DFT results

With harmonic transition-state theory on r2SCAN+rVV10//rev-vdW-DF2, we obtain for the surface reaction MoBr4_ads → MoBr3_ads + Br_ads on Mo(110) with 14.3 × 10¹⁴ cm⁻² of preadsorbed Al (slab area 1.12 × 10⁻¹⁴ cm² per cell) (remark: the same calculation in rev-vdW-DF2 missed its lab check on clean surfaces' barriers; may be too fast, as any rise to the separated fragments isn't counted) a log10 of the reaction probability per collision from the gas (300 °C) of 0.0.
Calculations on a hydrogen–fluorine defect pair (H_{i}–F_{O}) in theta-aluminum(III) oxide in No. 12 (charge +1, spin 1/2, on the O site with 3 Al at a mean 1.83 Å, about C1 symmetry, nucleus: O with 4 Al at 1.82 to 2.02 Å, 2.3 Å from the atom with the most spin) with r2SCAN on HSE06 geometries (remark: this charge is never the stable one) yield a quadrupole coupling eQVzz/h of ¹⁷O of -1.01 MHz and a net spin on the atom (in its Voronoi cell) of 0.021 electrons.
Calculations on wurtzite-structure GaN containing 16.7 at.% lithium and 16.7 at.% tantalum relative to total cations (no applied stress, one quasirandom Ga32Li8Ta8N48 supercell, single-domain homogeneous reversal by way of the h-BN-type structure) with DFT (r2SCAN) (remark: the same calculation in r2SCAN+rVV10 missed its lab check; real films switch at far lower fields) yield an intrinsic coercive field from the path's steepest slope (forward) of 17.0 MV/cm and an intrinsic coercive field from the path's steepest slope (backward) of 19.5 MV/cm.
Calculations on B bound to the W vacancy in cubic tungsten mononitride in No. 221 (3-fold N-coordinated B, relative to the defect-free host, chemical potentials of α-rhombohedral B and pure W) with PBEsol on rescaled r2SCAN geometries (remark: not checked against measurements) yield a solution energy (without zero-point energy) of 3.35 eV.
With r2SCAN+rVV10, we obtain for HfO2 (monoclinic, P21/c) with an Se anion-site fraction of 3.12% (Hf32O62Se2 cell at its equilibrium lattice parameters) an effective coordination number of Hf of 6.6, a mean bond length of Hf of 2.137 Å, an effective coordination number of O of 3.4, a mean bond length of O of 2.135 Å, an effective coordination number of Se of 3.4 and a mean bond length of Se of 2.561 Å.
Calculations on a C atom (in C6H15O3Si; bonded to 2 H, O and C; one of 3 alike) of reacted Si(OEt)4 (split into C6H15FO3Si (with F from the slab, with no bond to the surface) and C2H5O (on Si)) on F-covered Si(100)-p(2×1) with all dimers doubly occupied (one F per dimer Si) (at a coverage of 0.85/nm²) with r2SCAN+rVV10 (remark: other products may be lower) yield a bond length C-H of 1.09 Å, a bond length C-O of 1.43 Å, a bond length C-C of 1.51 Å and a height above the adsorbate-free surface's top heavy atom of 2.8 Å.
With ωB97X-D3(BJ), we obtain for the reactant complex of the gas-phase protolysis Rh(MeCp)(chd) + HCOOH → Rh(HCOO)(chd) + MeCpH (singlet; MeCpH: 1-methylcyclopentadiene, chd: 1,3-cyclohexadiene) a Rh-C distance (bond that the reaction breaks) of 2.20 Å, a Rh-C Mayer bond order (bond that the reaction breaks) of 1.88, a H-O distance (bond that the reaction breaks) of 0.99 Å, a H-O Mayer bond order (bond that the reaction breaks) of 0.90, a Rh-O distance (bond that the reaction forms) of 3.50 Å and a Rh-O Mayer bond order (bond that the reaction forms) of 0.00.
With r2SCAN+rVV10, we obtain for Rh(100) + 27.9 H/nm² (adsorbed on the bare surface) (periodic surface cell, 1.15 nm² in area) (remark: from a provisional projection; its electronic state is in doubt; r2SCAN+rVV10's magnetism here may be an artefact) a mean ICOHP of the intact back bonds to Rh before the modification (surface Rh bonded to 4 H of the added atoms) of -1.33 eV and a mean ICOHP of the intact back bonds to Rh after the modification (surface Rh bonded to 4 H of the added atoms) of -1.05 eV.